Simulation summary

HSE06 on r²SCAN geometries gives an O atom (neighbours Ga at 1.87 Å (which has 4 O), Ga at 1.87 Å (4 O), Zn at 2.04 Å (4 O), Zn at 2.41 Å (4 O); 3.22 Å from the defect) at an O vacancy holding one H (charge -1; as H on metal; the missing O was bonded to 1 Ga and 2 Zn; nearest metals Zn at 1.5 Å, Zn at 2.1 Å, Ga at 2.7 Å, Ga at 2.9 Å and Ga at 3.4 Å) in amorphous Ga-Zn-O with Ga:Zn = 1:1 (remark: such values missed their lab check; a learned potential made the glass; metals trap two of the electrons) an oxygen-17 quadrupolar coupling C_Q of 2.87 MHz and an asymmetry ηQ of the quadrupole coupling tensor of 0.56.
LAK on r²SCAN geometries predicts that an O atom (bonded to 2 In and 2 Zn; 3.68 Å from the defect) at an O vacancy holding one H (charge -1; as H on metal; the missing O was bonded to 2 In and 2 Zn; nearest metals Zn at 1.7 Å, In at 1.8 Å, Zn at 2.0 Å, In at 2.4 Å and In at 3.5 Å) in amorphous In-Ga-Zn oxide (In:Ga:Zn = 2:1:3) (remark: such values missed their lab check; a learned potential made the glass; it may ionize in a larger cell; metals trap two of the electrons, and in HSE06 such forms are almost never as stable as charge +1) has an oxygen-17 quadrupolar coupling C_Q of -1.82 MHz.
DFT (r2SCAN) gives an O atom (of a hydroxyl; neighbours Ga at 1.93 Å (which has 5 O), In at 2.41 Å (7 O); H at 0.971 Å; 0.97 Å from the defect) at interstitial H (charge +1; as a hydroxyl; nearest metals Ga at 2.3 Å, In at 2.7 Å, Ga at 3.1 Å, In at 3.3 Å and Ga at 3.3 Å) in amorphous In-Ga-O with In:Ga = 1:2 (remark: such values missed their lab check; a learned potential made the glass; the sign means little, as η is near 1) an oxygen-17 quadrupolar coupling C_Q of -6.33 MHz and an asymmetry ηQ of the quadrupole coupling tensor of 0.96.
DFT (r2SCAN) predicts that an O atom (bonded to 3 Ga at 1.83 to 2.00 Å) in amorphous In-Ga-O with In:Ga = 1:5 (defect-free, melt-quenched sample 7) (remark: such values missed their lab check; a learned potential made the glass) has an oxygen-17 quadrupolar coupling C_Q of 4.75 MHz and an asymmetry ηQ of the quadrupole coupling tensor of 0.49.